First-principles data

According to r2SCAN+rVV10, Pt/Ir(111) (single adatom, B step, triangular microfacet) has a d_NN(Ir) at the step foot of 2.58 Å, a Bader charge at the step's foot of -0.19 e and a magnitude of the Hirshfeld-partitioned spin moment at the step foot of 0.00 Bohr magnetons.